Computed values

According to r²SCAN on r²SCAN+rVV10 geometries, a surface Si atom (bonded to O and 2 C, and to C of the adsorbate; 1.4 Å below the adsorbate-free surface's top heavy atom) beside reacted 3-hexyne (turned into C7H13 (with CH3 from the slab, on Si)) on α-cristobalite SiO2(101) surface with 2.4 OSi(CH3)3 and 2.4 OH groups per nm² (coverage = 0.61/nm2) (remark: one of several forms of this termination; other products may be lower) has an atoms-in-molecules (AIM) charge on Si in the ground state of 2.89 e and a Si Bader charge (core-hole state, incl. hole charge) of 2.11 e.
According to r²SCAN on r²SCAN+rVV10 geometries, a surface Si atom (bonded to 3 Si, and to N of the adsorbate; 0.2 Å below the adsorbate-free surface's top heavy atom) beside reacted SiH3(NEt2) (split into SiH3 (on Si) and C4H10N (on Si)) on clean (100) surface of silicon with p(2×2) ordering of buckled dimers (coverage = 0.85/nm2) (remark: other products may be lower) has an atoms-in-molecules (AIM) charge on Si in the ground state of 0.98 e and a Si Bader charge (core-hole state, incl. hole charge) of -0.21 e.